Computed values

formula, method, remark, result
pseudomorphic Ag film on the bare cubic TaN(100) surface, RPBE, "the same calculation in r2SCAN+rVV10 missed its lab check on wetting; a soft, vacancy-free slab, unlike the real crystal; the slab's layers can slide, which moves energies by 0.2 eV", formation energy per atom of monolayer 3 relative to the unstrained bulk metal 0.01 eV
pseudomorphic osmium on aluminum (110), DFT-PBEsol, the same calculation in r2SCAN+rVV10 missed its lab check on wetting; the first layer mixes with or tears the substrate; a form with a torn or sheared substrate is lower, "formation energy per atom of monolayer 3 relative to the unstrained bulk metal 0.48 eV; energy to add 2 monolayers together from the unstrained bulk metal, per cell with one atom in each 1.51 eV"
pseudomorphic V film on the bare cubic TaN(100) surface, r2SCAN+rVV10, "this method missed its lab check on wetting; includes a change of the substrate itself; a soft, vacancy-free slab, unlike the real crystal; the slab's layers can slide, which moves energies by 0.2 eV", formation energy per atom of monolayer 3 relative to the unstrained bulk metal -0.15 eV
pseudomorphic cobalt on gold (110), RPBE, "the same calculation in r2SCAN+rVV10 missed its lab check on wetting; two layers have merged into one denser, buckled layer", "formation energy per atom of monolayer 3 relative to the unstrained bulk metal -0.15 eV; energy to add 2 monolayers together from the unstrained bulk metal, per cell with one atom in each 1.95 eV"
pseudomorphic copper on aluminum (110), DFT-PBEsol, "the same calculation in r2SCAN+rVV10 missed its lab check on wetting; two layers have merged into one denser, buckled layer", formation energy per atom of monolayer 3 relative to the unstrained bulk metal -0.15 eV